Calculated properties

Compound & Space group & System & Theory & Remark & Result \\
\hline
RuH & Fm-3m & (110) surface, 5.6 Å film & HISS & doubtful & work function φ 4.51 eV \\
Ba3 S7 Ti2 & I4/mmm & neutral V_Ba defect (9-fold site), 24 atoms/cell & HSE06 & - & calculated widest gap in the density of states around EF 0.346 eV; calculated ε(lowest unoccupied) − ε(highest occupied) 0.000 eV \\
Au4 Ca1 Pd2 & I4/mmm & Ga_Au defect, 1 in every 16 substituted & r2SCAN & - & lattice parameter a 6.919 Å; c 5.391 Å; average of the 9 shortest interatomic distances from the doping site 2.777 Å; relative change in mean atomic volume -0.490 % \\
alpha-Ti & P63/mmc & Ni substituting for Ti, 1 in 36 & r2SCAN & - & near-Fermi-level density of states (DOS, window half-width ≈ 0.4 eV) 1.158 states/eV per atom \\
SrCu2In5 & C2/m & - & PBEsol & - & cell volume per atom 22.4 Å^3/atom \\
Mg2Al2S2Se3 & - & neutral Se vacancy (6-fold site) in a sheet, 36-atom cell & r2SCAN & - & ionization potential (IP) 3.12 eV \\
Al1 Ga1 In4 Se6 & Cm & - & HSE06+D3 & - & cell volume per atom 28.4 Å^3/atom \\
Fe13 Ge3 & Pm3̄m & Sc_Fe defect (site 1 of 4), 1 in every 26 substituted & PBEsol & - & near-Fermi-level density of states (DOS, window half-width ≈ 0.4 eV) 1.011 states/eV per atom; spin polarisation in the vicinity of the Fermi level 1.76 %; total magnetic moment per cell 44.63 μ_B; maximum local spin moment 2.422 μ_B \\
Mn11 Si5 & Pm3̄m & neutral Mn_Si defect (site 3 of 3), 32 atoms/cell & r2SCAN & doubtful & near-Fermi-level density of states (DOS, window half-width ≈ 0.4 eV) 0.579 states/eV per atom; spin polarisation in the vicinity of the Fermi level 95.68 %; total magnetic moment per cell 5 μ_B; maximum local spin moment 3.171 μ_B \\
Al2 Ni1 Ru2 Ti1 & P4mm & - & PBEsol & - & near-Fermi-level density of states (DOS, window half-width ≈ 0.4 eV) 0.434 states/eV per atom \\
Cu3 Ir1 & P4/nmm & (1 0 0) slab, 5.4 Å thick film & r2SCAN & - & near-Fermi-level density of states (DOS, window half-width ≈ 0.2 eV) 0.744 states/eV per atom \\
C2 Zr3 & R3̄m & - & LAK & - & near-Fermi-level density of states (DOS, window half-width ≈ 0.4 eV) 0.477 states/eV per atom \\